thermal ALD of Rh on the Rh(211) surface from alternating pulses of [RhCl(PF3)2]2 and SiH4 (doses: 10 Pa for 2 s then 100 Pa for 10 s, with 5 s purges) was studied in a mean-field microkinetic model on RPBE//rev-vdW-DF2 (worse than guessing on published processes) (remark: this model missed its lab check; every site acts as a step edge in the model; some by-products' volatility is assumed; saturation is unsure, as dense layers rebuild the surface; unlimited, CVD-like growth from an endless supply of gas), where its net Rh growth per cycle (300 °C) equals 58 atoms/nm² and its net Rh growth per cycle (400 °C) equals 130 atoms/nm².